With r²SCAN, we obtain for Cr₂AgC [P-6m2, No. 187] a magnetic moment of 0.00 Bohr magnetons per atom.

With GGA-PBE, we obtain for LuNiAl₂ [Cmcm, No. 63] a magnetic moment of 0.00 Bohr magnetons per atom.

Calculations on LaCo₂Zn₂ [I4/mmm, No. 139] with GGA-PBE yield a magnetic moment of 0.00 Bohr magnetons per atom.

With GGA-PBE, we obtain for YGaAl [P-6m2] a magnetic moment of 0.00 Bohr magnetons per atom.

With r2SCAN+U, we obtain for Ca₉FeO₁₀ [R-3m, No. 166] (remark: the magnetic order is undecided) a magnetic moment of 0.20 Bohr magnetons per atom.

Calculations on Ti₆Ru₉Sn₄ [I-4, No. 82] with r²SCAN yield a magnetic moment of 0.00 Bohr magnetons per atom.

Calculations on Ru₄SbTe₇ [Pm, No. 6] with vdW-DF-cx yield a magnetic moment of 0.00 Bohr magnetons per atom.

With r²SCAN, we obtain for Sr₂(SO₄)F₂ [I-42m, No. 121] a magnetic moment of 0.00 Bohr magnetons per atom.

With r2SCAN+rVV10, we obtain for ordered Mg₀.₂₅Cd₀.₇₅Se [I-42m, No. 121] a magnetic moment of 0.00 Bohr magnetons per atom.

With r²SCAN, we obtain for MnCo₂As [Cmcm, No. 63] a magnetic moment of 1.84 Bohr magnetons per atom.

Calculations on CeIr₂ZnSi [P4/nmm, No. 129] with GGA-PBE yield a magnetic moment of 0.12 Bohr magnetons per atom.

With r²SCAN, we obtain for cobalt hydroxide (Co(OH)₂) [P2₁2₁2₁, No. 19] a magnetic moment of 0.00 Bohr magnetons per atom.

Calculations on Sr2HfGeO6 [C2/m] with HSE06+D3 yield a magnetic moment of 0.00 Bohr magnetons per atom.

Calculations on YCu₃O₄ [Pm-3n, No. 223] with GGA-PBE yield a magnetic moment of 0.00 Bohr magnetons per atom.

With GGA-PBE, we obtain for LiPdGa2 [Fm-3m] a magnetic moment of 0.00 Bohr magnetons per atom.

Calculations on LaPd2Sb2 [P4/nmm] with r²SCAN yield a magnetic moment of 0.00 Bohr magnetons per atom.

Calculations on (C2HN3Cl2)(Cl2) [P-1] with r2SCAN+D3 yield a magnetic moment of 0.00 Bohr magnetons per atom.

Calculations on sodium hydrogen selenide (NaHSe) [Ama2, No. 40] with r2SCAN+rVV10 yield a magnetic moment of 0.00 Bohr magnetons per atom.

Calculations on potassium hexafluorosilicate (K₂SiF₆) [P-3m1, No. 164] with r²SCAN yield a magnetic moment of 0.00 Bohr magnetons per atom.

With r2SCAN+rVV10, we obtain for CLYC (CLYC) a magnetic moment of 0.00 Bohr magnetons per atom.

With r2SCAN+U, we obtain for Na₂FeF₆ [P-31m, No. 162] (remark: the magnetic order is undecided) a magnetic moment of 0.00 Bohr magnetons per atom.

Calculations on La₃BiO₂S₄ [P4/nmm, No. 129] with r2SCANh yield a magnetic moment of 0.00 Bohr magnetons per atom.

With GGA-PBE, we obtain for MnSbO₄ [I4₁md, No. 109] a magnetic moment of 0.66 Bohr magnetons per atom.

With GGA-PBE, we obtain for CaRh2BeB2 [Cmmm] a magnetic moment of 0.00 Bohr magnetons per atom.